Formula, Space group, System, Functional, Remark, Result
dissociation of adsorbed NH into adsorbed H and N on NH-covered Ir(111) (precoverage 7.8 nm⁻²), -, 1.03 nm² surface supercell, harmonic transition-state theory on rev-vdW-DF2, this method missed its lab check on clean surfaces' barriers, "log10 of the forward rate constant in s⁻¹ at 200 °C 4.5; log10 of the forward rate constant in s⁻¹ at 300 °C 6.1; log10 of the forward rate constant in s⁻¹ at 400 °C 7.2; log10 of the reverse rate constant in s⁻¹ at 300 °C, per site at unit coverages 3.8"
gas-phase reaction SnH3(SMe) → SnH3 + SMe, -, -, CCSD(T)//PBE0-D3(BJ), not checked against measurements, bond dissociation enthalpy at 298 K 282.4 kJ/mol
amorphous In-Ga-O with In:Ga = 3:1, -, "O atom (bonded to 1 In and 2 Ga; to 2 In and 2 Ga without the defect; 3.65 Å from the defect) at interstitial H (charge -1; as a hydroxyl; nearest metals In at 2.6 Å, In at 2.6 Å, In at 2.7 Å, Ga at 2.8 Å and Ga at 2.9 Å)", LAK on r²SCAN geometries, "such values missed their lab check; a learned potential made the glass; it may ionize in a larger cell; metals trap two of the electrons, and in HSE06 such forms are almost never as stable as charge +1", ¹⁷O quadrupole coupling constant (C_Q) 3.35 MHz
amorphous phase of InGaZnO4 (270 K/ps quench), -, "H atom (neighbours Ga at 1.65 Å (which has 4 O), In at 2.19 Å (4 O), In at 2.28 Å (5 O); nearest O at 2.46 and 2.53 Å) at an O vacancy holding two H (charge +2; as one H on metal and a hydroxyl; the missing O was bonded to 2 In, 1 Ga and 1 Zn; nearest metals Ga at 1.7 Å, Zn at 2.2 Å, In at 2.3 Å, In at 2.3 Å and In at 3.7 Å)", LAK on r²SCAN geometries, "such values missed their lab check, which had only other elements; a learned potential made the glass", ²H C_Q 0.054 MHz; EFG asymmetry parameter η 0.25
non-crystalline Ta2O5 with 4.7 surface OH per nm², -, "reaction O-H* + Ti(NMe2)4 → O-Ti(NMe2)3* + HNMe2 (first ligand exchange), surface cell area 1.27 nm²", RPBE//r²SCAN+rVV10, not checked against measurements; one patch of a glass that a learned potential made, "ΔE_ads before reaction (negative if bound) 1.47 eV; net reaction energy including product desorption, from separated reactants to separated products -0.96 eV; energy of the separated products relative to the separated reactants, at the best site found -0.08 eV; energy of the adsorbed products relative to the separated reactants, before desorption -0.64 eV; energy needed to release the adsorbed product into the gas phase -0.32 eV"
aqueous cleavage of the Si-F bond of Si(OSiH3)3-F (a cluster model of fluorinated SiO2) by HO2⁻ (keeping its O-O bond), -, "3 extra explicit H2O, [etchant] = 1 M, associative pathway", PBE0-D3(BJ)/SMD//B3LYP-D4, this method missed its lab check; the change with temperature is unreliable, log10 of the pseudo-first-order Eyring rate constant per bond in s⁻¹ at 80 °C and 1 mol/L etchant 6.1
clean hexagonal La2O3(0001) surface, -, "reaction LaCl3* + PEt3(g) → LaCl3(PEt3)* at a top La atom (originally bonded to 6 O), surface unit cell of 1.20 nm²", HSE06-D3(BJ)//r²SCAN+rVV10, not checked against measurements; a state may be metastable, reaction energy ΔE for taking up the ligand -0.82 eV
"polar orthorhombic (Pca21) ZrO2 with La on 12.5% of the cation sites, Ti on 6.25% of the cation sites and compensating vacancies on 3.12% of the O sites", -, "stress-free, one quasi-random Zr26La4Ti2O62 cell, uniform polarization reversal through the tetragonal structure", HSE06 on r²SCAN+rVV10 geometries, not checked against measurements; the polar phase is strongly distorted; the tetragonal structure is distorted; the reversed state isn't stable, energy barrier to attain the tetragonal phase 11.4 meV per formula unit
loss of the N(CH3)2 ligand from adsorbed Al(N(CH3)2)(Cp) to form surface-bound Al(Cp) and N(CH3)2 species on Al/Ir-terminated IrAl(110), -, -, RPBE//rev-vdW-DF2, "the barrier may be far too high, as the path may not begin at the reactant's lowest pose", activation barrier relative to the adsorbed reactant 0.95 eV
B(GeH3)Cl2 → B(GeH3)Cl + Cl (gas phase), -, -, B2GP-PLYP-D3(BJ)//ωB97X-D3(BJ), not checked against measurements, D_0 5.03 eV
amorphous In-Zn-O with In:Zn = 1:3, -, "O atom (bonded to 3 In and 1 Zn; 3.74 Å from the defect) at an O vacancy holding one H (charge +1; as H on metal; the missing O was bonded to 3 In and 1 Zn; nearest metals Zn at 2.0 Å, In at 2.1 Å, In at 2.2 Å, In at 2.7 Å and Zn at 2.8 Å)", r²SCAN, "not checked against measurements; a learned potential made the glass; without the cell's charged background, about 0.2 eV higher per unit of positive charge; with the core hole its sign may differ", "ΔE_B(O 1s, initial state) with respect to the pristine-film O average -0.16 eV; O 1s binding energy shift in the initial-state approximation, relative to the same atom without the defect -0.07 eV"
α-cristobalite SiO2(101) with 4.9 single silanols per nm², -, "reaction O-WF5* + H2O2 → O-WF4(OOH)* + HF (co-reactant's ligand exchange; following O-H* + WF6 → O-WF5* + HF; the grafted W is bonded to one O of the surface), 1.63 nm² cell", transition-state theory on ωB97M-V//r²SCAN+rVV10, r2SCAN+rVV10 missed its lab check on barriers; a lower path may exist; the products lie above the transition state, "log10 of the reaction rate per free site in s⁻¹ from the gas at 1 Torr and 100 °C -4.9; log10 of the reaction rate per free site in s⁻¹ from the gas at 1 Torr and 200 °C -4.0; log10 of the reaction rate per free site in s⁻¹ from the gas at 1 Torr and 300 °C -3.5; log10 of the reaction rate per free site in s⁻¹ from the gas at 1 Torr and 400 °C -3.0; log10 of the surface reaction rate constant in s⁻¹, starting from the adsorbed state, at 100 °C -1.7; log10 of the surface reaction rate constant in s⁻¹, starting from the adsorbed state, at 200 °C 0.9"
"Ce-substituted Pca2₁ Hf0.5Zr0.5O2, 6.25% of cation sites", -, "(111) layer strained biaxially by -1%, random alloy modelled by a single Hf15Zr15Ce2O64 SQS, no domain walls, long axis as 1 and polarization direction as 3, fluorite taken as the nonpolar reference", r²SCAN+rVV10, not checked against measurements, "clamped-film piezoelectric coefficient d33,f along the film normal -3.13 pm/V"
gadolinium- and cerium-doped Pca2_1 Hf0.5Zr0.5O2 with the two dopants on 6.25% and 3.12% of the cation sites respectively and 1.56% of the O sites vacant for charge compensation, -, "zero stress, single Zr15Hf14Gd2CeO63 SQS, homogeneous polarization switching via Pbcm, O ions crossing the cation planes", LDA, the same calculation in r2SCAN+rVV10 missed its lab check; real films switch at far lower fields, "forward-switching intrinsic E_c, from the steepest gradient of the energy–polarization path 16.0 MV/cm; E_c,int from the path's maximum slope, backward direction 20.6 MV/cm"
zinc-blende gallium(III) arsenide, #216, "H at an interstitial site (H_{i}), charge state +1, free-carrier scattering neglected, defect concentration 1 × 10²⁰ cm⁻³", r²SCAN + T-matrix and Boltzmann transport, "this method missed its lab check on dopants that give free carriers; the defect's scattering is probably a little low; rough, as an atom is too loosely held to be harmonic", mean phonon relaxation rate due to defect scattering at 0.5 THz 0.046 ns⁻¹; mean phonon relaxation rate due to defect scattering at 1 THz 1.2 ns⁻¹; mean phonon relaxation rate due to defect scattering at 1.5 THz 22 ns⁻¹; mean phonon relaxation rate due to defect scattering at 2 THz 55 ns⁻¹; mean phonon relaxation rate due to defect scattering at 3 THz 25 ns⁻¹; mean phonon relaxation rate due to defect scattering at 4 THz 4.1 ns⁻¹
bare Ru(0001), -, "(cyclopentadienyl)trimethoxohafnium adsorbed on a full inhibitor layer of bis(dimethylamino)dimethylsilane (bound by SiMe2(NMe2)2 → SiC6H17N2* + ½ H2; 1.9 per nm²), less one molecule per cell,, 1.57 nm² cell, gas at 10 Pa", transition-state theory on optB88-vdW//r²SCAN+rVV10, not checked against measurements; with estimated vibrations, "log₁₀ of the equilibrium fractional surface coverage of the undissociated molecule at 250 °C, reactions excluded -5.3"
4H-silicon carbide, #186, "Ni dopant on a Si site (Ni_{Si}), 4H polytype, charge 0, spin 1, on the hexagonal site of Si, about Cs symmetry, nucleus: Si with 4 C at 1.87 to 1.89 Å, 3.11 Å from the atom with the most spin, mean of 2 alike", DD-PBE0 on HSE06 geometries, -, atomic spin population (Voronoi partitioning) 0.015 electrons
SiGe cluster model GeH(SiH3)F-H undergoing Ge-H oxidation by H2O2 in water, -, "3 further explicit waters, etchant at 1 mol/L, a second alternative to the lowest path found, multistep oxidation", ωB97M-V/SMD//B3LYP-D4, "this method missed its lab check; rough, as a constrained structure stands in for a saddle; a closed shell was kept, though an open one is lower; probably too high, as this functional overestimates saddles with a long O-O bond; ωB97M-V's barriers for Ge and SiGe are far above those from measured etch rates", "ΔG‡(25 °C, largest rise from reactants or any earlier minimum) 175.8 kJ/mol"
the Mo vacancy on bcc Mo(110), -, ideal cut, RPBE + transition-state theory with r²SCAN vibrations, the same calculation in r2SCAN missed its lab check on pure metals' adatoms, log10 of the defect diffusion coefficient in cm²/s at 300 °C perpendicular to [001] -11.9; log10 of the surface diffusivity δD_s perpendicular to [001] in cm³/s at 100 °C -43.4; log10 of the surface diffusivity δD_s perpendicular to [001] in cm³/s at 300 °C -31.1; log10 of the surface diffusivity δD_s perpendicular to [001] in cm³/s at 400 °C -27.7
bare tungsten(110), -, "reaction HfCp2Me2 → Hf(C5H5)2Me* + Me* (HfCp2Me2 = bis(cyclopentadienyl)dimethylhafnium) at a full inhibitor layer of butylphosphonic acid (bound by BuPO3H2 → PC4H10O3* + ½ H2; 5.4 per nm²), less one molecule per cell,, at a gas pressure of 10 Pa, in a 1.48 nm² simulation cell", transition-state theory on rev-vdW-DF2//r²SCAN+rVV10, "not checked against measurements; from a constrained structure, not a true saddle; its electronic state is in doubt; the inhibitors move aside, over an unknown barrier; the reference layer relaxed to a lower form; with estimated vibrations", "log10 of the surface reaction rate constant relative to the adsorbed state, k in s⁻¹, T = 250 °C -47.3"
"Si(111), with one Cl on each top Si atom", -, "recoil ejection of Cl from the surface, kick 25° from the outward normal at a random open azimuth to the Cl atom, which has 1 Cl-Si bond to the surface and is outermost, 1.15 nm² cell at 0 K", r²SCAN, Bader's method divides the host's own bonds unreliably, pre-recoil average Bader net charge of the silicon atoms bonded to it 0.76 e
As_Si defect in the topmost plane of the Si-terminated (110) surface of Mo3Si, -, -, rev-vdW-DF2, -, As height above the topmost atoms of the clean surface 0.15 Å; off-site relaxation distance of arsenic 0.15 Å; nearest-neighbor As–Mo distance 2.63 Å; Bader effective charge of As -0.67 e; maximum host-atom displacement Δr_max 0.09 Å
reaction HBr* → Br* + H* on Si-terminated C54-TiSi2(111) precovered with 8.8 Br per nm², -, 1.36 nm² surface supercell, r²SCAN+rVV10//rev-vdW-DF2, "the same calculation in rev-vdW-DF2 missed its lab check on clean surfaces' barriers; the layer has a lower arrangement that the search missed; the surface itself rearranges; the layer rearranges into a higher form than its reference, and a lower one may exist; the search may have missed a lower arrangement of the layer; may include a further rebuilding of the surface; the layer is metastable; the clean surface's value is doubtful", "change in transition-state energy from the clean surface, with both energies relative to the gas 1.14 eV"
BaSi2 (barium disilicide), #191, structure optimized with r2SCAN, r²SCAN+SOC + Boltzmann transport with a constant mean free path, the same calculation in r2SCAN missed its lab check; the lattice has imaginary phonons at 295 K in one or more functionals; so anisotropic that a polycrystal's value can lie far from the mean, apparent carrier conc. n_Hall at 295 K (from magnitude of avg. R_H) 12.2 ×10²² cm⁻³; carrier Hall mobility normalised to a mean free path of 1 nm at 295 K 0.414 cm²/(V s)
the reaction AlH(N(CH3)3)* → Al(N(CH3)3)* + H* on Al-terminated Al3Ta(110), -, -, r²SCAN+rVV10//rev-vdW-DF2, this method puts whole depositions too far uphill, "surface reaction energy ΔE, each adsorbate in its own cell 0.58 eV"
rutile-type TiO2, -, "P21/c film, (101) orientation, in-plane lattice interpolated 50% from unstrained toward RhO2", PBEsol, not checked against measurements, total-energy difference (strained minus stress-free cell) 4.5 meV per formula unit; mean in-plane stress σ_∥ (tension positive) -2.8 GPa; in-plane misfit strain from the basal lattice constant (tensile positive) -1.37 %; film in-plane strain set through cell parameter c (positive in tension) 2.39 %
isolated neutral Cu–Ba atom pair, -, "lowest-energy state found, with respect to the isolated atoms", scalar-relativistic ωB97M-V, not checked against measurements, V(r = 0.3 Å) 9643.7 eV; V(r = 0.35 Å) 6490.2 eV; V(r = 0.4 Å) 4550.0 eV; V(r = 0.45 Å) 3197.2 eV; V(r = 0.5 Å) 2286.6 eV; V(r = 0.6 Å) 1261.7 eV
"H loss from cyclo[CH2CH2CH2CH2CH2CH2CHCH]* to the surface, giving cyclo[CH2CH2CH2CHCH2CH2CHCH]* + H*, on Cu(111)", -, -, optB88-vdW//rev-vdW-DF2, the same calculation in rev-vdW-DF2 missed its lab check, activation barrier relative to the adsorbed reactant 1.62 eV; transition-state energy relative to the gas-phase reactant 0.72 eV
shandite-type Pd3Pb2Se2, -, structure optimized with r2SCAN, HSE06 + Boltzmann transport with a constant mean free path, the same calculation in r2SCAN missed its lab check; the mean Hall coefficient's sign depends on the scattering that is assumed, "ordinary Hall effect (OHE) coefficient in a weak a-axis magnetic field at 295 K (negative for electrons) 8.27 ×10⁻¹⁰ m³/C; ordinary Hall coefficient R_0 in the low-field limit (T = 295 K, H ∥ c, negative for electrons) 6.16 ×10⁻¹⁰ m³/C; ordinary Hall coefficient R_0 in the weak-field limit at 295 K, averaged over directions (negative for electron-like carriers) 7.57 ×10⁻¹⁰ m³/C"
"stack of α-In2Se3-type In2S3 (fourfold side down), α-In2Se3-type In2S3 (fourfold side down) and α-In2Se3-type In2S3 (fourfold side up) (bottom to top) in AbBcA BaAcB AcBbA stacking", -, "atomic planes listed from the bottom, A/B/C for anions and a/b/c for cations", optB86b-vdW, "not checked against measurements; rough, as the gap is nearly or fully closed", "binding energy per interface between layers 19.93 meV/Å²; Δφ (electrostatic potential in vacuum, above minus below) -1033.3 mV; out-of-plane 2D polarisation (positive upwards) -9.149 pC/m"
"MoF6 on hydroxyl-covered rutile SnO2 (110) with μ1-OH and bridging OH densities of 4.7 and 4.7 nm⁻², respectively", -, "coverage 0.78 × 10¹⁴ cm⁻², molecular state", RPBE-D3//r²SCAN+rVV10, not checked against measurements; depends on the slab's thickness, "adsorption energy, defined as E(adsorbate/surface) − E(surface) − E(free adsorbate) 0.09 eV"
amorphous phase of In-Ga-Zn-O with 1:1:2 cation stoichiometry, -, "Zn atom (bonded to 4 O; 3.29 Å from the defect) at interstitial H (charge +1; as a hydroxyl; nearest metals Ga at 2.4 Å, Zn at 2.6 Å, Zn at 2.8 Å, Ga at 2.8 Å and In at 3.0 Å)", r²SCAN, "not checked against measurements; a learned potential made the glass; without the cell's charged background, about 0.2 eV higher per unit of positive charge; with the core hole its sign may differ", "ΔE_B(Zn 1s, initial state) with respect to the pristine-film Zn average 0.01 eV; Zn 1s binding energy shift in the initial-state approximation, relative to the same atom without the defect 0.07 eV"